Calculated properties

formula & space group & system & functional & result \\
\hline
monoclinic TaMoRhCu$_{5}$ & Cm & 2:2 superlattice & r2SCAN & density 10.98 g/cm³; mean distance to the nearest neighbour 2.550 Å; lattice constant a 9.192 Å; lattice constant b 5.371 Å; lattice constant c 8.545 Å; β of the conventional cell 90.06 ° \\
MgZnS2 & P3m1 & 1 + 1 superlattice & HSE06 & density 2.992 g/cm³; mean distance to the nearest neighbour 2.376 Å; lattice constant a 3.926 Å; lattice constant c 6.392 Å; mean distance from Zn to its 4 nearest neighbours 2.378 Å; mean distance from Mg to its 4 nearest neighbours 2.427 Å \\
tetragonal V$_{2}$Cu$_{2}$AlIn & P4mm & 1:1 superlattice & r2SCAN & density 7.176 g/cm³; mean distance to the nearest neighbour 2.558 Å; lattice constant a 3.123 Å; lattice constant c 8.795 Å; mean distance from Al to its 14 nearest neighbours 2.784 Å; mean distance from In to its 14 nearest neighbours 2.921 Å \\
orthorhombic MoWBC$_{2}$ & Pmm2 & 2:2 superlattice & r2SCAN & density 11.19 g/cm³; mean distance to the nearest neighbour 1.880 Å; lattice constant a 2.853 Å; lattice constant b 3.264 Å; lattice constant c 10.03 Å; mean distance from W to its 8 nearest neighbours 2.307 Å \\
trigonal GeIBr & P3m1 & 3:3 superlattice & r²SCAN+rVV10 & density 4.790 g/cm³; mean distance to the nearest neighbour 2.900 Å; lattice constant a 4.121 Å; lattice constant c 19.76 Å; mean distance from I to its 3 nearest neighbours 2.982 Å; mean distance from Br to its 3 nearest neighbours 2.836 Å \\
orthorhombic Y$_{2}$Ir$_{2}$Zn & Immm & - & r2SCAN & density 10.44 g/cm³; mean distance to the nearest neighbour 2.725 Å; lattice constant a 4.131 Å; lattice constant b 5.836 Å; lattice constant c 8.282 Å; mean distance from Y to its 15 nearest neighbours 3.262 Å \\
orthorhombic Mo$_{4}$Rh$_{2}$CoNi & Pmm2 & 1:1 superlattice & r2SCAN & density 10.72 g/cm³; mean distance to the nearest neighbour 2.640 Å; lattice constant a 4.337 Å; lattice constant b 5.329 Å; lattice constant c 4.741 Å; mean distance from Ni to its 12 nearest neighbours 2.685 Å \\
Ti3V3MoFe & R3 & 1 + 1 superlattice & r2SCAN & density 6.465 g/cm³; mean distance to the nearest neighbour 2.413 Å; lattice constant a 7.100 Å; lattice constant c 7.910 Å; mean distance from V to its 14 nearest neighbours 2.827 Å; mean distance from Ti to its 14 nearest neighbours 2.842 Å \\